First-principles data

tetragonal AgAuGaAlTe$_4$ (No. 82), temperature: 600, bands: hse06, carriers: holes, doping: 19 | derived from AMSET without the carriers' screening of phonons (r²SCAN's bands fitted to HSE06's, with spin-orbit coupling), and from the phonons' Boltzmann equation (r²SCAN) | peak p-type ZT at 600 K with the lattice thermal conductivity scaled from 300 K 1.46
ScSbTe3 (Fddd), temperature: 300 | derived from AMSET without the carriers' screening of phonons (r²SCAN's bands fitted to HSE06's, with spin-orbit coupling), and from the phonons' Boltzmann equation (r²SCAN) | peak p-type ZT at 600 K with the lattice thermal conductivity scaled from 300 K 0.39
Cd3Se2S (Cc) | derived from AMSET without the carriers' screening of phonons (r²SCAN's bands fitted to HSE06's, with spin-orbit coupling), and from the phonons' Boltzmann equation (r²SCAN+rVV10) | peak p-type ZT at 600 K with the lattice thermal conductivity scaled from 300 K 0.24
tetragonal Hg$_2$CdZnS$_4$ (No. 121), temperature: 300 | derived from AMSET without the carriers' screening of phonons (r²SCAN's bands fitted to HSE06's, with spin-orbit coupling), and from the phonons' Boltzmann equation (r²SCAN+rVV10) | peak p-type ZT at 600 K with the lattice thermal conductivity scaled from 300 K 0.77
stannite Cu$_2$HgSiTe$_4$ (No. 121), temperature: 300 | derived from AMSET without the carriers' screening of phonons (r²SCAN's bands fitted to HSE06's, with spin-orbit coupling), and from the phonons' Boltzmann equation (r²SCAN) | peak p-type ZT at 600 K with the lattice thermal conductivity scaled from 300 K 0.77
tetragonal Hg$_3$ZnS$_4$ (No. 121), temperature: 300 | derived from AMSET without the carriers' screening of phonons (r²SCAN's bands fitted to HSE06's, with spin-orbit coupling), and from the phonons' Boltzmann equation (r²SCAN+rVV10) | peak p-type ZT at 600 K with the lattice thermal conductivity scaled from 300 K 1.43
orthorhombic CuAsTe$_2$ (No. 62), temperature: 300 | derived from AMSET without the carriers' screening of phonons (r²SCAN's bands fitted to HSE06's, with spin-orbit coupling), and from the phonons' Boltzmann equation (r²SCAN+rVV10) | peak p-type ZT at 600 K with the lattice thermal conductivity scaled from 300 K 0.97
orthorhombic BaSrMgP$_2$ (No. 36) | derived from AMSET without the carriers' screening of phonons (r²SCAN's bands fitted to HSE06's, with spin-orbit coupling), and from the phonons' Boltzmann equation (r²SCAN+rVV10) | peak p-type ZT at 600 K with the lattice thermal conductivity scaled from 300 K 0.17
rhombohedral Ag$_3$NSeO$_3$ (No. 161) | derived from AMSET without the carriers' screening of phonons (r²SCAN's bands fitted to HSE06's, with spin-orbit coupling), and from the phonons' Boltzmann equation (r²SCAN) | peak p-type ZT at 600 K with the lattice thermal conductivity scaled from 300 K 0.4
tetragonal RuP$_4$ (No. 92), temperature: 300 | derived from AMSET without the carriers' screening of phonons (r²SCAN's bands fitted to HSE06's, with spin-orbit coupling), and from the phonons' Boltzmann equation (r²SCAN) | peak p-type ZT at 600 K with the lattice thermal conductivity scaled from 300 K 0.46
ScSeS (P-1) | derived from AMSET without the carriers' screening of phonons (r²SCAN's bands fitted to HSE06's, with spin-orbit coupling), and from the phonons' Boltzmann equation (r²SCAN) | peak p-type ZT at 600 K with the lattice thermal conductivity scaled from 300 K 0.45